DFT results

compound, system, functional, O effective coordination number, average bond distance of O to its bonded neighbors [angstrom]
antipolar orthorhombic (Pbca) Hf0.5Zr0.5O2 with La on 6.25% of the cation sites and compensating vacancies on 1.56% of the O sites, "clamped to the polar phase's (001) plane at 0% biaxial strain, in its own lowest orientation, one quasi-random Hf15Zr15La2O63 cell", r²SCAN+rVV10, 3.4, 2.147
"Hf₀.₅Zr₀.₅O₂ + 6.25 at.% Sc (cation basis), orthorhombic Pbca, antipolar, with 1.56% of O sites empty to balance the dopant charge", "epitaxial constraint: polar phase (111), biaxial strain +1%, orientation of lowest energy for this phase, 1 SQS, Hf₁₅Zr₁₅Sc₂O₆₃", r²SCAN+rVV10, 3.4, 2.144